Computed values

## surface-bound PF3 on aluminum-terminated NiAl(100)
detailed balance with unit sticking on optB88-vdW//rev-vdW-DF2 results
remark: the same calculation in rev-vdW-DF2 missed its lab check on binding energies
log10 k_des (s⁻¹) at 200 °C: -9.0
log10 k_des (s⁻¹) at 300 °C: -4.6
log10 k_des (s⁻¹) at 400 °C: -1.6